Calculated properties

clean, 2×1-reconstructed (001) face of silicon, band of the scissor of SiH2 bonded to Si (mixed with the scissor of SiH2 bonded to Ge and Si; one mode per cell) at the reacting site after the step Si2H6(g) → Si2H5* + H* (at the two atoms of one dimer (bare Si and bare Ge)), 2.4 nm² supercell by DFT (PBEsol) (remark: not checked against measurements; the product may have lower forms) => infrared intensity (per cell, field normal to the surface) 1.0 km/mol
α-cristobalite SiO2(101) with 4.9 single silanols per nm², band of the bend of OH bonded to Si (mixed with the Si-O stretch of OH bonded to Si; 3 modes per cell) at the reacting site after the step O-H* + HfCl4 → O-HfCl3* + HCl, 1.6 nm² cell by DFT (PBEsol) (remark: not checked against measurements; the product may have lower forms; less sure, as it couples to atoms that were held; rough, from few k-points) => infrared intensity (per cell, summed over both in-plane directions) 470 km/mol